Calculated properties

r²SCAN+rVV10 gives RbSrHgCl5 (C2/c) a principal EFG component V_zz at the Rb site of 4.09 ×10²¹ V/m², a Rb quadrupolar asymmetry parameter η_Q of 0.10, a size of the Rb NMR quadrupolar coupling C_Q of 13.2 MHz, a position of the highest-frequency peak in the rubidium NQR spectrum of 6.62 MHz, a principal EFG component V_zz at the Sr site of -6.21 ×10²¹ V/m² and a Sr quadrupolar asymmetry parameter η_Q of 0.05.

r2SCAN predicts that ReBe22 (Fd-3m) has a principal EFG component V_zz at the Re site of 0.00 ×10²¹ V/m².

r2SCAN predicts that Sc4Ga2S (C2/m) has a principal EFG component V_zz at the Ga site of -2.29 ×10²¹ V/m², a Ga quadrupolar asymmetry parameter η_Q of 0.73, a size of the Ga NMR quadrupolar coupling C_Q of 9.46 MHz, a position of the highest-frequency peak in the gallium NQR spectrum of 5.14 MHz, a principal EFG component V_zz at the S site of -1.26 ×10²¹ V/m² and a S quadrupolar asymmetry parameter η_Q of 0.78.

r2SCAN predicts that RbAgBiF5 (C2/c) has a principal EFG component V_zz at the Bi site of 19.3 ×10²¹ V/m², a Bi quadrupolar asymmetry parameter η_Q of 0.35, a size of the Bi NMR quadrupolar coupling C_Q of 197 MHz and a position of the highest-frequency peak in the bismuth NQR spectrum of 32.5 MHz.

r2SCAN gives Ba4GaSbO8 (Cmmm) a principal EFG component V_zz at the Ga site of -13.5 ×10²¹ V/m², a Ga quadrupolar asymmetry parameter η_Q of 0.00, a size of the Ga NMR quadrupolar coupling C_Q of 55.9 MHz, a position of the highest-frequency peak in the gallium NQR spectrum of 28.0 MHz, a principal EFG component V_zz at the Sb site of -4.12 ×10²¹ V/m² and a Sb quadrupolar asymmetry parameter η_Q of 0.04.

r2SCAN predicts that Na2CaHgF6 (R3) has a principal EFG component V_zz at the Ca site of 1.22 ×10²¹ V/m², a Ca quadrupolar asymmetry parameter η_Q of 0.00, a size of the Ca NMR quadrupolar coupling C_Q of 1.20 MHz and a position of the highest-frequency peak in the calcium NQR spectrum of 0.257 MHz.

r2SCAN gives NaAcNbN3 (C2/c) a principal EFG component V_zz at the Na site of -1.23 ×10²¹ V/m², a Na quadrupolar asymmetry parameter η_Q of 0.89, a size of the Na NMR quadrupolar coupling C_Q of 3.09 MHz, a position of the highest-frequency peak in the sodium NQR spectrum of 1.74 MHz, a principal EFG component V_zz at the Ac site of -8.40 ×10²¹ V/m² and an Ac quadrupolar asymmetry parameter η_Q of 0.29.

r2SCAN gives Rb4H4Te2O10·10H2O (P-1) a principal EFG component V_zz at the Te site of 13.1 ×10²¹ V/m² and a Te quadrupolar asymmetry parameter η_Q of 0.47.

r2SCAN gives BiInTa2O8 (P-1) a principal EFG component V_zz at the Bi site of -21.5 ×10²¹ V/m², a Bi quadrupolar asymmetry parameter η_Q of 0.94, a size of the Bi NMR quadrupolar coupling C_Q of 220 MHz, a position of the highest-frequency peak in the bismuth NQR spectrum of 33.8 MHz, a principal EFG component V_zz at the In site of 6.15 ×10²¹ V/m² and an In quadrupolar asymmetry parameter η_Q of 0.94.

r2SCAN predicts that Y2NiGe3 (Pmm2) has a principal EFG component V_zz at the Ni site of -2.34 ×10²¹ V/m², a Ni quadrupolar asymmetry parameter η_Q of 0.12, a size of the Ni NMR quadrupolar coupling C_Q of 9.17 MHz and a position of the highest-frequency peak in the nickel NQR spectrum of 4.60 MHz.

r²SCAN+rVV10 gives CsRaNbS4 (P2_1/m) a principal EFG component V_zz at the Nb site of -4.02 ×10²¹ V/m², a Nb quadrupolar asymmetry parameter η_Q of 0.53, a size of the Nb NMR quadrupolar coupling C_Q of 31.1 MHz and a position of the highest-frequency peak in the niobium NQR spectrum of 5.07 MHz.

r²SCAN+U predicts that Li3FeF6 (Pna21) has a principal EFG component V_zz at the Fe site of 2.01 ×10²¹ V/m² and a Fe quadrupolar asymmetry parameter η_Q of 0.45.